Formula	Symmetry	Method	Remark	Bulk modulus divided by modulus of rigidity	Longitudinal sound velocity v_L [km/s]	Transverse wave speed c_T [km/s]	Debye-averaged speed of sound [km/s]	T_D [K]	Minimal lattice thermal conductivity (k_min) [W/m·K]
C₄H₂₂Cl₃O₁₀Pr	No. 2	r2SCAN+rVV10	-	2.52	4.47	2.28	2.55	361	1.1
Sr₃V₂O₆	No. 2	r2SCAN+U	-	2.37	6.01	3.12	3.50	440	1.2
Ag₄Zn₇Ga	No. 164	r2SCAN	metallic, and in good metals electrons carry most of the heat	5.60	3.71	1.41	1.60	191	0.58
Sc₂MnPt₉	No. 123	r2SCAN	metallic, and in good metals electrons carry most of the heat	2.33	4.51	2.36	2.64	315	0.83